DFT results

compound; space group; method; remark; total-energy difference E − E(ordered R-3) [meV per atom]
MgTiCl6; P-3; mBEEF; doubtful: it includes the strain energy of another functional's geometry; -30.20